ωB97M-V/SMD//B3LYP-D4 with no outer waters predicts that aqueous [Si(C2H3NO2)(OH)3]⁻ (trigonal bipyramidal, singlet, ligand bound by 1 O on N and 1 carbonyl O; ligand, in any protonation state: acetohydroxamate) has a Wiberg bond order from Si to the ligand's O on N of 0.64, a Wiberg bond order from Si to the ligand's carbonyl O of 0.47, a lowest Wiberg index between silicon and a hydroxo ligand of 0.60 and a maximum Si–OH Wiberg bond index of 0.68.